HfZrBr4Cl4 in P2, no. 3 was studied in PBE+D3(BJ), where its avg. NN distance (Cl) equals 2.412 Å and its avg. NN distance (Br) equals 2.553 Å.